cubic InN, +4.5% shear deformation between [110] and [001]; HSE06; calculated energy band gap 0.4 eV; vs lab value: unstrained InN (zincblende, F-43m): band gap = 0.61 eV (direct)
Fe2 O12 Se3 [P2$_{1}$/c, No. 14]; HSE06 (remark: not the ground state); calculated energy band gap 3.8 eV
TiIn2AlO6 [R3], +1% biaxial strain in the (0001) plane; PBEsol+DMFT; calculated energy band gap 0.0 eV
C$_{6}$H$_{11}$NO$_{2}$ [P$\bar{1}$, No. 2]; r2SCANh; calculated energy band gap 6.3 eV
ZnS [Pm-3m]; HSE06; calculated energy band gap 0.0 eV; vs lab value: ZnS (phase not stated): band gap = 3.6 eV (bulk)
CdBe4SSe4 [R3m]; r2SCAN; calculated energy band gap 1.8 eV
ordered Al$_{0.5}$In$_{0.5}$Te$_{0.5}$S$_{2.5}$ [P1, No. 1]; HSE06; calculated energy band gap 2.4 eV
Ag1 Ga1 S2 [R$\bar{3}$m, No. 166], +1.5% shear deformation between [11$\bar{2}$0] and [1$\bar{1}$00]; GW (G₀W₀@r2SCAN); calculated energy band gap 1.8 eV; vs lab value: unstrained Ag1 Ga1 S2 (I-42d): band gap = 2.62 eV (298 K)
Ag1 Hf2 N3 [P$\bar{3}$m1, No. 164], at the lattice parameters of NaHf$_{2}$N$_{3}$; HSE06; calculated energy band gap 2.9 eV
Fe2 Mo1 Pt3 [P4/mmm, No. 123], (001) plane strained biaxially by -2.4%; OFR2; calculated energy band gap 0.0 eV
CdCoO2 [P4/mmm]; HSE06 (remark: doubtful); calculated energy band gap 1.1 eV
CoSe2 [C2/m], at 3 GPa; r2SCAN; calculated energy band gap 0.0 eV; vs lab value: CoSe2 (phase not stated) at ambient pressure: band gap = 0 eV (a metal, no gap)